DFT-r2SCAN predicts that MgZnHg4S2Se4 (space group Cm) has a formation energy of -0.6 eV atom⁻¹.
DFT-HSE06 predicts that PbBF5 (space group Pmn21) has a threshold energy for strong absorption (10 per micrometer) of 7.160 eV, a R(589 nm) of 5.335 %, an optical constant n at 589 nm of 1.601, an extinction coefficient k at 589 nm of 0.000, an optical constant n at 193 nm of 1.911 and an extinction coefficient k at 193 nm of 0.000.
r2SCAN-L gives Ag3Al4 (space group No. 166) (remark: doubtful: the k-mesh, or the interpolation on it, may be too coarse) a density of electronic states g(E) within roughly 0.2 eV on either side of the Fermi level of 0.331 states/eV per atom.
DFT (LDA) predicts that 1T-TiS2 (space group No. 164) (+4.5% shear strain between [1-100] and [11-20]) has a density of electronic states g(E) within roughly 0.2 eV on either side of the Fermi level of 0.187 states/eV per atom, an average band velocity magnitude at EF of 2.949 10⁵ m/s, an energy relative to the unstrained structure of 6.902 meV atom⁻¹ and a shear stress τ of 2.811 GPa.